Computed values

With Ziman's formula (on r2SCAN's electron-phonon coupling, with PBEsol's spin-orbit correction), we obtain for HfAs (No. 198) a relative increase in electron-phonon resistivity with temperature at 300 K in r²SCAN (spin-orbit correction included, if any) of 0.359 % per K.

Calculations on SnInBa (No. 194) with Ziman's formula (on r2SCAN's electron-phonon coupling, with PBEsol's spin-orbit correction) yield a relative increase in electron-phonon resistivity with temperature at 300 K in r²SCAN (spin-orbit correction included, if any) of 0.340 % per K.

Calculations on Zr$_{2}$HfN (No. 20) (spin-orbit: if heavy) with Ziman's formula (on r2SCAN's electron-phonon coupling, with PBEsol's spin-orbit correction) yield a relative increase in electron-phonon resistivity with temperature at 300 K in r²SCAN (spin-orbit correction included, if any) of 0.372 % per K.

Calculations on Nb$_{2}$TaC$_{2}$ (No. 15) (spin-orbit: if heavy) with Ziman's formula (on r2SCAN's electron-phonon coupling, with PBEsol's spin-orbit correction) yield a relative increase in electron-phonon resistivity with temperature at 300 K in r²SCAN (spin-orbit correction included, if any) of 0.416 % per K.

With Ziman's formula (on r2SCAN's electron-phonon coupling, with PBEsol's spin-orbit correction), we obtain for Th2CuC2 (I4/mmm) (spin-orbit: if heavy) a relative increase in electron-phonon resistivity with temperature at 300 K in r²SCAN (spin-orbit correction included, if any) of 0.421 % per K.

With Ziman's formula (on r2SCAN's electron-phonon coupling, with PBEsol's spin-orbit correction), we obtain for Ti2Sn3Si (Pmma) a relative increase in electron-phonon resistivity with temperature at 300 K in r²SCAN (spin-orbit correction included, if any) of 0.376 % per K.

With Ziman's formula (on r2SCAN's electron-phonon coupling, with PBEsol's spin-orbit correction), we obtain for Bi$_{5}$Sc$_{6}$Te (No. 12) a relative increase in electron-phonon resistivity with temperature at 300 K in r²SCAN (spin-orbit correction included, if any) of 0.363 % per K.

Calculations on SnMg$_{5}$Y$_{6}$ (No. 65) with Ziman's formula (on r2SCAN's electron-phonon coupling, with PBEsol's spin-orbit correction) yield a relative increase in electron-phonon resistivity with temperature at 300 K in r²SCAN (spin-orbit correction included, if any) of 0.357 % per K.

With Ziman's formula (on r2SCAN's electron-phonon coupling, with PBEsol's spin-orbit correction), we obtain for IrNaP (No. 129) a relative increase in electron-phonon resistivity with temperature at 300 K in r²SCAN (spin-orbit correction included, if any) of 0.363 % per K.

Calculations on Ta2Mo (I4/mmm) with Ziman's formula (on r2SCAN's electron-phonon coupling, with PBEsol's spin-orbit correction) yield a relative increase in electron-phonon resistivity with temperature at 300 K in r²SCAN (spin-orbit correction included, if any) of 0.360 % per K.

Calculations on RbAu4In6 (P-6m2) with Ziman's formula (on r2SCAN's electron-phonon coupling, with PBEsol's spin-orbit correction) yield a relative increase in electron-phonon resistivity with temperature at 300 K in r²SCAN (spin-orbit correction included, if any) of 0.341 % per K.

With Ziman's formula (on r2SCAN's electron-phonon coupling, with PBEsol's spin-orbit correction), we obtain for Sn2Te3 (P-3m1) a relative increase in electron-phonon resistivity with temperature at 300 K in r²SCAN (spin-orbit correction included, if any) of 0.340 % per K.